Computed values

r2SCAN+rVV10, harmonic predicts that half-Heusler ScPtSb (space group F-43m) has a minimum optical phonon frequency at q = 0 (r2SCAN, imaginary given as negative) of 157 1/cm, a highest q = 0 phonon frequency from the analytic part of the r2SCAN dynamical matrix of 233 1/cm, a softest cell-doubling zone-boundary phonon in r2SCAN (imaginary frequencies given as negative) of 75 1/cm, a r2SCAN most negative phonon frequency (0 if no imaginary modes) of 0 1/cm, a maximum phonon energy ħω_max (r²SCAN) of 271 1/cm and a mean phonon wavenumber at the r²SCAN level of 162 1/cm.

r2SCAN predicts that Sr2CuNiN2 (space group P21/m) has a compression modulus of 74 GPa.

r2SCAN gives SrZnAsF (space group P4/nmm) a rigidity modulus of 34 GPa and an elastic modulus (E) of 87 GPa.

diffusion Monte Carlo on cohesion (with LDA's fixed nodes) gives SrRbBO3 (space group P6_3/mmc) a DMC atomization energy per atom of 5.488 eV atom⁻¹.

r2SCAN+DMFT at 600 K with a fixed double counting gives kagome SnFe (space group P6/mmm) a share of the density of states projected onto magnetic ions at the poorer gap edge in dynamical mean-field theory (0 if there is no gap or a wide band sets it) of 0.00 %.

r2SCAN predicts that AlVO4-type AlPO4 (space group P-1) has a net spin moment of 0.00 Bohr magnetons per atom.

r2SCAN with spin-orbit coupling in second variation gives Pt4Co (space group I4/mmm) a r2SCAN m_orb at the site with the largest local moment of 0.074 μ_B.

HSE06, with r2SCAN's spin-orbit correction gives PtSe (space group P42/mmc) a theoretical absorber band gap in the cell of 1.07 eV.